Relaxed structures from a DFT study of Cl on C's site next to a vacancy of Si in SiC (P63mc)

They can include metastable forms and reference structures, such as a clean host or a free molecule. Learned potentials proposed many of the starting structures, and made any amorphous part.

A periodic cell (C79ClSi79, charge +1, net moment 2 μB), relaxed in HSE06:
159
Lattice="-6.1558 10.6622 0 7.6948 -2.6655 -10.0772 -12.3116 -5.3311 0" pbc="T T T"
Si 0 -5.336 -10.074
Si -9.215 -0.006 -10.068
Si -6.156 0.001 -10.072
Si -7.682 2.651 -10.07
Si -4.619 2.664 -10.071
Si 1.545 2.664 -10.074
C -6.158 -5.333 -8.194
C -3.066 -5.312 -8.194
C -7.689 -2.672 -8.19
C -4.615 -2.663 -8.19
C -1.531 -2.658 -8.193
C 1.537 -2.659 -8.193
C 4.611 -2.664 -8.195
C -9.236 -0.147 -8.236
C -6.155 -0.001 -8.189
C -3.076 -0.004 -8.189
C 0.002 -0.004 -8.191
C 3.085 -0.003 -8.187
Cl -10.595 2.56 -8.153
C -7.562 2.743 -8.237
C -4.604 2.66 -8.185
C -1.537 2.65 -8.192
C 1.531 2.654 -8.186
C -6.153 5.344 -8.186
C -3.082 5.327 -8.19
C -0.012 5.308 -8.195
Si 0.001 -3.551 -7.558
Si -6.164 -3.524 -7.553
Si -3.063 -3.517 -7.557
Si -7.699 -0.871 -7.553
Si -4.621 -0.881 -7.559
Si -1.536 -0.884 -7.56
Si 1.539 -0.885 -7.56
Si -6.165 1.772 -7.552
Si -3.079 1.77 -7.559
Si 0.002 1.768 -7.559
Si 3.08 1.782 -7.559
Si -4.626 4.433 -7.558
Si -1.564 4.407 -7.558
Si -3.112 7.098 -7.556
Si -4.605 -5.955 -7.459
Si 4.609 -0.885 -7.542
Si -7.685 4.435 -7.541
Si 1.553 4.438 -7.544
Si -0.226 6.963 -7.461
C -7.693 -6.222 -5.658
C -9.232 -3.553 -5.665
C -6.158 -3.554 -5.662
C -3.079 -3.553 -5.665
C -10.777 -0.892 -5.659
C -7.693 -0.891 -5.663
C -4.619 -0.89 -5.665
C -1.539 -0.889 -5.663
C 1.54 -0.889 -5.664
C -6.151 1.776 -5.661
C -3.078 1.775 -5.664
C 0 1.774 -5.662
C -7.693 4.448 -5.657
C -4.618 4.441 -5.663
C -1.541 4.439 -5.666
C -6.156 7.109 -5.665
C -3.08 7.106 -5.665
C -12.33 1.771 -5.647
C -10.776 4.459 -5.646
C -9.232 1.776 -5.525
Si -9.229 0.01 -5.056
Si -7.699 2.657 -5.055
Si -6.171 -5.318 -5.017
Si -7.698 -2.656 -5.04
Si -4.619 -2.661 -5.038
Si -1.538 -2.666 -5.047
Si -6.161 0.003 -5.041
Si -3.083 -0.002 -5.049
Si -0.001 -0.001 -5.048
Si 3.076 0.005 -5.045
Si -10.758 2.656 -5.039
Si -4.62 2.662 -5.041
Si -1.542 2.66 -5.047
Si 1.54 2.667 -5.047
Si -9.211 5.339 -5.02
Si -6.154 5.33 -5.039
Si -3.082 5.325 -5.039
Si 0.003 5.306 -5.022
Si -4.62 7.995 -5.046
Si -1.559 8.003 -5.018
C -9.225 -5.333 -3.159
C -10.77 -2.66 -3.157
C -7.694 -2.665 -3.152
C -4.619 -2.668 -3.151
C -6.156 -0.001 -3.151
C -3.085 -0.004 -3.157
C -1.539 2.67 -3.156
C -6.154 5.33 -3.152
C -3.075 5.329 -3.153
C -7.701 7.989 -3.159
C -4.611 7.99 -3.16
C -12.313 -0.001 -3.145
C -9.234 -0.009 -3.146
C 0.001 -0.003 -3.14
C -13.854 2.665 -3.144
C -10.786 2.672 -3.148
C -7.685 2.67 -3.145
C -4.614 2.665 -3.149
C -12.312 5.331 -3.144
C -9.234 5.33 -3.143
Si -10.748 -4.429 -2.56
Si -1.561 0.898 -2.561
Si -6.156 8.854 -2.56
Si -7.69 -4.437 -2.52
Si -12.309 -1.777 -2.525
Si -9.229 -1.774 -2.52
Si -6.158 -1.775 -2.521
Si -3.083 -1.781 -2.529
Si -13.853 0.887 -2.515
Si -10.766 0.888 -2.523
Si -7.697 0.891 -2.527
Si -4.624 0.89 -2.524
Si -9.23 3.547 -2.523
Si -15.391 3.553 -2.518
Si -12.315 3.556 -2.509
Si -6.154 3.553 -2.517
Si -3.082 3.555 -2.522
Si -10.772 6.22 -2.515
Si -7.692 6.212 -2.519
Si -4.616 6.211 -2.524
C -10.754 -4.432 -0.65
C -6.158 8.86 -0.652
C -12.31 -1.775 -0.628
C -9.233 -1.78 -0.622
C -6.158 -1.778 -0.625
C -13.851 0.889 -0.624
C -10.772 0.889 -0.627
C -7.693 0.888 -0.628
C -4.614 0.887 -0.625
C -1.554 0.895 -0.641
C -15.39 3.553 -0.631
C -12.314 3.554 -0.62
C -9.233 3.551 -0.627
C -6.151 3.554 -0.621
C -3.074 3.552 -0.624
C -13.846 6.222 -0.635
C -10.772 6.217 -0.623
C -7.693 6.217 -0.624
C -4.616 6.213 -0.638
C -9.237 8.88 -0.63
Si 0.006 -0.006 -0.357
Si -13.845 -2.65 -0.015
Si -10.772 -2.651 -0.013
Si -15.389 0.003 0.001
Si -12.311 0.009 -0.004
Si -9.231 0.003 -0.007
Si -6.16 -0.001 -0.007
Si -3.091 -0.014 -0.017
Si -10.773 2.666 -0.001
Si -7.693 2.664 -0.005
Si -4.616 2.666 -0.001
Si -9.235 5.324 -0.004
Si -10.782 7.99 -0.004
Si -7.709 7.986 -0.015

A periodic cell (C79ClSi79, net moment 1 μB), relaxed in HSE06:
159
Lattice="-6.1558 10.6622 0 7.6948 -2.6655 -10.0772 -12.3116 -5.3311 0" pbc="T T T"
Si 0.003 -5.337 -10.072
Si -6.168 0.008 -10.065
Si -4.624 2.67 -10.068
Si 1.55 2.662 -10.071
Si 4.613 2.67 -10.074
Si -9.217 -0.016 -10.014
Si -7.675 2.659 -10.011
C -6.152 -5.338 -8.194
C -3.062 -5.307 -8.195
C -7.685 -2.676 -8.19
C -4.616 -2.658 -8.19
C -1.532 -2.656 -8.195
C 1.544 -2.652 -8.195
C 4.617 -2.666 -8.195
C -9.261 -0.117 -8.216
C -6.169 0.009 -8.188
C -3.081 -0.002 -8.19
C -0.004 -0.012 -8.192
C 3.088 -0.004 -8.19
C -1.536 2.648 -8.192
C 1.518 2.634 -8.186
C -7.61 2.748 -8.212
C -4.602 2.661 -8.185
C -3.079 5.328 -8.192
C -0.012 5.302 -8.196
C -6.144 5.368 -8.187
Cl -10.552 2.533 -8.114
Si -6.165 -3.524 -7.559
Si -3.065 -3.52 -7.561
Si 0.007 -3.545 -7.562
Si -7.747 -0.85 -7.578
Si -4.638 -0.87 -7.564
Si -1.543 -0.885 -7.563
Si 1.541 -0.883 -7.562
Si -6.211 1.808 -7.578
Si -3.085 1.775 -7.564
Si 0 1.761 -7.563
Si 3.08 1.784 -7.566
Si -7.667 4.411 -7.57
Si -4.629 4.436 -7.566
Si -1.558 4.408 -7.562
Si 1.583 4.432 -7.571
Si -3.107 7.099 -7.559
Si -4.596 -5.976 -7.472
Si 4.613 -0.886 -7.546
Si -0.202 6.966 -7.473
C -7.692 -6.221 -5.659
C -9.233 -3.555 -5.668
C -6.158 -3.552 -5.665
C -3.079 -3.55 -5.667
C -10.78 -0.899 -5.667
C -7.697 -0.889 -5.671
C -4.622 -0.886 -5.667
C -1.541 -0.888 -5.664
C 1.541 -0.888 -5.665
C -6.154 1.781 -5.669
C -3.079 1.775 -5.666
C -0.003 1.77 -5.663
C -4.617 4.444 -5.667
C -1.541 4.437 -5.668
C -7.689 4.457 -5.666
C -6.154 7.115 -5.667
C -3.08 7.107 -5.667
C -12.332 1.77 -5.648
C -10.776 4.461 -5.649
C -9.242 1.783 -5.449
Si -9.235 -0.013 -5.062
Si -6.167 0.008 -5.054
Si -3.085 0 -5.052
Si -7.683 2.676 -5.061
Si 1.539 2.665 -5.051
Si -6.171 -5.314 -5.021
Si -7.699 -2.652 -5.047
Si -4.619 -2.658 -5.043
Si -1.538 -2.665 -5.048
Si -0.001 -0.002 -5.047
Si 3.076 0.006 -5.043
Si -10.784 2.672 -5.024
Si -4.624 2.663 -5.049
Si -1.542 2.658 -5.048
Si -9.207 5.34 -5.028
Si -6.154 5.333 -5.045
Si -3.082 5.324 -5.042
Si 0.005 5.302 -5.029
Si -4.619 7.997 -5.043
Si -1.561 8.004 -5.017
C -9.224 -5.333 -3.158
C -10.77 -2.663 -3.159
C -7.694 -2.663 -3.158
C -4.618 -2.666 -3.154
C -6.157 0.002 -3.157
C -3.082 -0.003 -3.157
C -4.614 2.666 -3.154
C -1.538 2.667 -3.156
C -6.153 5.331 -3.156
C -3.073 5.328 -3.158
C -7.7 7.989 -3.159
C -4.609 7.99 -3.159
C -12.313 -0.001 -3.148
C -9.236 -0.007 -3.148
C 0.004 -0.006 -3.141
C -13.857 2.668 -3.143
C -10.79 2.675 -3.139
C -7.687 2.673 -3.148
C -12.311 5.333 -3.148
C -9.234 5.332 -3.147
Si -10.745 -4.431 -2.55
Si -1.554 0.894 -2.556
Si -6.152 8.852 -2.551
Si -7.69 -4.434 -2.515
Si -12.308 -1.777 -2.525
Si -9.228 -1.776 -2.52
Si -6.159 -1.773 -2.525
Si -3.081 -1.781 -2.529
Si -13.854 0.888 -2.514
Si -10.769 0.887 -2.522
Si -7.697 0.892 -2.53
Si -4.623 0.891 -2.528
Si -15.395 3.557 -2.5
Si -12.322 3.56 -2.503
Si -9.23 3.551 -2.522
Si -6.153 3.555 -2.519
Si -3.08 3.555 -2.523
Si -10.773 6.221 -2.517
Si -7.69 6.212 -2.52
Si -4.614 6.21 -2.52
C -10.751 -4.43 -0.646
C -12.309 -1.773 -0.629
C -9.232 -1.779 -0.624
C -6.155 -1.775 -0.629
C -13.852 0.891 -0.625
C -10.772 0.89 -0.627
C -7.693 0.887 -0.631
C -4.61 0.887 -0.628
C -1.544 0.89 -0.633
C -6.151 3.55 -0.624
C -3.071 3.549 -0.626
C -15.396 3.558 -0.618
C -12.317 3.557 -0.618
C -9.234 3.551 -0.627
C -13.845 6.225 -0.643
C -10.77 6.218 -0.626
C -7.691 6.215 -0.625
C -4.615 6.209 -0.646
C -9.235 8.88 -0.632
C -6.156 8.856 -0.648
Si 0.022 -0.015 -0.336
Si -13.842 -2.652 -0.014
Si -10.77 -2.653 -0.01
Si -12.314 0.012 -0.003
Si -9.231 0.002 -0.008
Si -6.157 -0.001 -0.009
Si -3.086 -0.015 -0.017
Si -10.778 2.669 0
Si -7.693 2.663 -0.005
Si -4.613 2.666 -0.003
Si -9.234 5.325 -0.003
Si -10.78 7.991 -0.006
Si -7.704 7.986 -0.012

A periodic cell (C79ClSi79, charge +1, net moment 2 μB), relaxed in HSE06:
159
Lattice="-6.1558 10.6622 0 7.6948 -2.6655 -10.0772 -12.3116 -5.3311 0" pbc="T T T"
Si -0.011 -5.342 -10.062
Si -1.544 -2.668 -10.074
Si 1.528 -2.634 -10.073
Si 4.625 -2.63 -10.074
Si -6.16 0.009 -10.074
Si -3.093 -0.004 -10.062
Si 0.023 -0.024 -10.072
Si -7.69 2.658 -10.074
Si 1.575 2.657 -10.071
Si 0.011 5.337 -10.061
Si -1.307 2.521 -9.972
Si -3.087 5.604 -9.973
C -6.156 -5.33 -8.194
C -3.076 -5.332 -8.192
C -7.697 -2.666 -8.191
C -4.615 -2.663 -8.192
C -1.536 -2.664 -8.187
C 1.537 -2.663 -8.187
C 4.616 -2.664 -8.19
C -9.235 -0.001 -8.19
C -6.16 -0.001 -8.188
C -3.072 -0.004 -8.183
C 0.002 -0.002 -8.185
C 3.076 0.001 -8.191
C -10.775 2.663 -8.191
C -7.699 2.662 -8.188
C -1.529 2.661 -8.167
C 1.542 2.664 -8.186
C -6.157 5.338 -8.183
C -3.077 5.341 -8.168
C 0.001 5.331 -8.185
C -4.62 2.663 -8.045
Si -4.615 -6.221 -7.572
Si -6.156 -3.55 -7.572
Si -3.077 -3.554 -7.57
Si -0.005 -3.555 -7.553
Si -7.693 -0.886 -7.561
Si -4.622 -0.883 -7.567
Si -1.541 -0.892 -7.552
Si 1.541 -0.887 -7.551
Si 4.616 -0.883 -7.566
Si -9.231 1.777 -7.561
Si -6.149 1.781 -7.571
Si -3.102 1.768 -7.558
Si 3.086 1.777 -7.555
Si -7.693 4.435 -7.567
Si -4.637 4.426 -7.559
Si 1.547 4.443 -7.551
Si 0.003 7.113 -7.554
Si 0.025 1.763 -7.526
Si -1.526 4.45 -7.544
Si -3.08 7.135 -7.53
C -7.706 -6.225 -5.677
C -9.233 -3.556 -5.663
C -6.158 -3.554 -5.675
C -3.077 -3.554 -5.67
C -10.774 -0.89 -5.66
C -7.698 -0.889 -5.667
C -4.618 -0.879 -5.668
C -1.538 -0.89 -5.659
C 1.536 -0.89 -5.663
C -12.315 1.777 -5.663
C -9.236 1.775 -5.667
C -6.168 1.77 -5.656
C -3.066 1.772 -5.654
C -10.774 4.44 -5.675
C -7.688 4.437 -5.668
C -1.541 4.442 -5.661
C -4.617 4.455 -5.654
C -6.158 7.11 -5.659
C -3.081 7.11 -5.655
C 0.005 1.775 -5.649
Si -6.173 -5.34 -5.086
Si -4.62 -2.651 -5.085
Si -4.62 2.664 -5.058
Si -9.223 5.322 -5.085
Si -10.767 -2.665 -5.03
Si -7.697 -2.661 -5.047
Si -1.538 -2.665 -5.043
Si -12.311 0.001 -5.034
Si -9.234 0 -5.04
Si -6.164 0.004 -5.045
Si -3.075 0.002 -5.04
Si 0 -0.004 -5.032
Si 3.072 -0.001 -5.042
Si -10.771 2.66 -5.047
Si -7.695 2.657 -5.045
Si -1.539 2.663 -5.032
Si -6.153 5.332 -5.04
Si -3.082 5.331 -5.033
Si -4.622 7.999 -5.033
Si -1.541 7.996 -5.038
C -9.238 -5.338 -3.162
C -7.692 -2.662 -3.16
C -4.619 -2.656 -3.164
C -9.235 -0.001 -3.151
C -6.155 -0.001 -3.151
C -13.858 2.666 -3.161
C -10.769 2.666 -3.16
C -7.695 2.667 -3.151
C -4.616 2.666 -3.157
C -12.331 5.32 -3.181
C -9.227 5.324 -3.164
C -10.77 -2.667 -3.145
C -12.313 0.002 -3.148
C -3.08 -0.002 -3.148
C -0.001 -0.002 -3.147
C -1.537 2.667 -3.147
C -6.16 5.33 -3.148
C -3.078 5.332 -3.148
C -7.698 7.995 -3.145
C -4.621 7.995 -3.147
Si -10.786 6.212 -2.824
Si -10.77 -4.446 -2.513
Si -7.713 -4.439 -2.519
Si -12.309 -1.775 -2.516
Si -9.233 -1.777 -2.515
Si -6.172 -1.769 -2.533
Si -3.072 -1.771 -2.532
Si -13.852 0.892 -2.513
Si -10.773 0.889 -2.517
Si -7.699 0.886 -2.527
Si -4.619 0.894 -2.526
Si -1.537 0.891 -2.522
Si -12.318 3.537 -2.519
Si -9.235 3.536 -2.533
Si -15.39 3.554 -2.518
Si -6.152 3.55 -2.526
Si -3.079 3.554 -2.522
Si -7.686 6.221 -2.531
Si -4.615 6.22 -2.521
Si -6.153 8.887 -2.517
C -12.315 3.392 -0.683
C -13.994 6.298 -0.683
C -10.788 -4.45 -0.622
C -12.308 -1.775 -0.624
C -9.233 -1.767 -0.622
C -6.167 -1.759 -0.628
C -13.862 0.88 -0.622
C -10.763 0.884 -0.623
C -7.699 0.886 -0.629
C -4.619 0.891 -0.626
C -1.539 0.892 -0.627
C -9.223 3.536 -0.628
C -15.397 3.551 -0.627
C -6.153 3.552 -0.626
C -3.079 3.551 -0.627
Cl -10.956 6.113 -0.559
C -7.689 6.221 -0.627
C -4.615 6.22 -0.627
C -9.229 8.889 -0.628
C -6.163 8.88 -0.623
Si -13.847 -2.659 -0.005
Si -10.771 -2.671 -0.006
Si -12.314 0.005 -0.006
Si -0.003 -0.001 0
Si -16.926 2.667 0
Si -4.61 2.669 -0.001
Si -3.075 5.327 -0.002

A periodic cell (C79ClSi79, charge -1), relaxed in HSE06:
159
Lattice="-6.1558 10.6622 0 7.6948 -2.6655 -10.0772 -12.3116 -5.3311 0" pbc="T T T"
Si -1.548 -2.67 -10.074
Si 1.524 -2.645 -10.075
Si 4.616 -2.641 -10.075
Si 0.013 -0.021 -10.075
Si 1.565 2.658 -10.072
Si 0.006 5.333 -10.06
Si -1.351 2.526 -9.977
Si -3.105 5.561 -9.979
C -6.155 -5.33 -8.197
C -3.073 -5.331 -8.192
C -7.696 -2.664 -8.193
C -4.614 -2.661 -8.192
C -1.533 -2.662 -8.183
C 1.537 -2.664 -8.187
C 4.616 -2.665 -8.19
C -9.231 0.001 -8.195
C -6.149 0.008 -8.198
C -3.074 0.001 -8.187
C 0.001 0 -8.185
C 3.075 0.001 -8.191
C -10.773 2.662 -8.192
C -7.685 2.668 -8.199
C -1.528 2.66 -8.161
C 1.543 2.665 -8.186
C -6.153 5.334 -8.188
C -3.077 5.341 -8.164
C 0.002 5.331 -8.182
C -4.594 2.678 -8.023
Si -4.611 -6.22 -7.574
Si -3.076 -3.553 -7.572
Si -0.005 -3.566 -7.559
Si -6.153 -3.547 -7.574
Si -7.677 -0.873 -7.573
Si -4.619 -0.873 -7.573
Si -1.552 -0.886 -7.558
Si 1.537 -0.889 -7.554
Si 4.617 -0.884 -7.567
Si -9.212 1.784 -7.572
Si -6.106 1.806 -7.589
Si 3.088 1.78 -7.555
Si -7.682 4.433 -7.573
Si -4.636 4.397 -7.55
Si 1.552 4.447 -7.553
Si 0.007 7.113 -7.554
Si -3.126 1.783 -7.55
Si 0.019 1.767 -7.529
Si -1.531 4.447 -7.543
Si -3.081 7.127 -7.533
C -7.704 -6.224 -5.682
C -9.231 -3.555 -5.665
C -6.157 -3.554 -5.68
C -3.078 -3.554 -5.668
C -10.772 -0.889 -5.661
C -7.695 -0.887 -5.676
C -4.616 -0.88 -5.665
C -1.537 -0.891 -5.658
C 1.535 -0.89 -5.666
C -12.313 1.777 -5.665
C -9.233 1.775 -5.676
C -6.172 1.768 -5.655
C -10.774 4.441 -5.68
C -7.688 4.439 -5.665
C -1.541 4.441 -5.656
C -6.158 7.111 -5.659
C -3.08 7.113 -5.657
C -3.048 1.762 -5.636
C 0.01 1.776 -5.648
C -4.617 4.475 -5.637
Si -6.172 -5.34 -5.073
Si -4.622 -2.653 -5.079
Si -4.616 2.666 -5.082
Si -9.226 5.32 -5.079
Si -10.763 -2.664 -5.027
Si -7.693 -2.657 -5.048
Si -1.538 -2.665 -5.044
Si -12.311 0.002 -5.03
Si -9.229 0.003 -5.042
Si -6.163 0.01 -5.046
Si -3.072 0.002 -5.034
Si 0.001 -0.004 -5.031
Si 3.075 -0.002 -5.039
Si -10.765 2.662 -5.047
Si -7.69 2.654 -5.046
Si -1.538 2.659 -5.025
Si -6.151 5.335 -5.035
Si -3.085 5.335 -5.025
Si -4.621 7.998 -5.033
Si -1.541 7.998 -5.035
C -9.24 -5.34 -3.173
C -7.689 -2.656 -3.173
C -4.622 -2.664 -3.158
C -9.234 0 -3.153
C -13.86 2.666 -3.17
C -10.761 2.665 -3.173
C -4.615 2.666 -3.162
C -12.341 5.314 -3.195
C -9.235 5.325 -3.158
C -10.766 -2.667 -3.143
C -12.31 0.005 -3.145
C -6.154 -0.001 -3.15
C -3.082 -0.009 -3.14
C -0.001 -0.002 -3.146
C -7.695 2.668 -3.149
C -1.533 2.668 -3.139
C -6.166 5.332 -3.14
C -3.074 5.334 -3.141
C -7.701 7.993 -3.143
C -4.622 7.995 -3.148
Si -10.811 6.198 -2.798
Si -10.76 -4.448 -2.504
Si -7.723 -4.429 -2.482
Si -12.304 -1.773 -2.511
Si -9.224 -1.779 -2.506
Si -6.175 -1.773 -2.53
Si -3.079 -1.778 -2.525
Si -13.848 0.902 -2.502
Si -10.77 0.897 -2.507
Si -7.699 0.886 -2.525
Si -4.621 0.895 -2.527
Si -1.538 0.888 -2.518
Si -12.314 3.524 -2.481
Si -9.24 3.535 -2.53
Si -6.152 3.549 -2.527
Si -15.382 3.559 -2.518
Si -3.08 3.555 -2.521
Si -7.696 6.219 -2.525
Si -4.616 6.22 -2.519
Si -6.153 8.886 -2.516
C -12.297 3.394 -0.707
C -13.985 6.312 -0.708
C -10.798 -4.455 -0.618
C -12.31 -1.776 -0.621
C -9.235 -1.75 -0.616
C -6.172 -1.76 -0.628
C -13.87 0.875 -0.616
C -10.75 0.874 -0.616
C -7.698 0.888 -0.627
C -4.624 0.889 -0.625
C -1.548 0.886 -0.625
C -9.226 3.532 -0.628
C -3.084 3.546 -0.625
C -15.389 3.555 -0.632
C -6.155 3.552 -0.625
C -7.704 6.218 -0.621
C -4.62 6.221 -0.625
C -9.239 8.876 -0.622
C -6.166 8.877 -0.623
Cl -11.033 6.068 -0.519
Si -10.763 -2.673 -0.011
Si -7.723 -2.717 -0.013
Si -12.312 0.012 -0.01
Si -0.002 0.001 -0.002
Si -16.911 2.676 -0.006
Si -13.803 2.701 -0.027
Si -10.831 2.667 -0.013
Si -4.614 2.666 -0.002
Si -1.536 2.671 -0.008
Si -3.074 5.328 -0.004
Si -15.336 5.354 -0.028
